First-principles data

## Si<sub>2</sub>GeN<sub>4</sub> (P1, #1), neutral N vacancy (site 8 of 16), calculated in a cell of 28 atoms
PBE results
net spin moment of the cell: 0.999 μB
largest spin moment on one atom: 0.153 μB

## SiGe<sub>2</sub>N<sub>4</sub> (P2<sub>1</sub>/m, #11), substitutional Ga impurity at the Si site, 1 in every 4 substituted
PBE results
remark: doubtful: the moment doesn't fit the electron count, so bands are partly filled on this k-mesh
net spin moment of the cell: 0.778 μB
largest spin moment on one atom: 0.173 μB

## Zn<sub>2</sub>SiO<sub>4</sub>-II, neutral Li in an interstitial position, calculated in a cell of 28 atoms
WC results
remark: doubtful
net spin moment of the cell: 0.001 μB
largest spin moment on one atom: 0.000 μB

## GeSi<sub>3</sub> (C2, #5), neutral F in an interstitial position, calculated in a cell of 24 atoms
PBEsol results
remark: doubtful
net spin moment of the cell: 0.002 μB
largest spin moment on one atom: 0.000 μB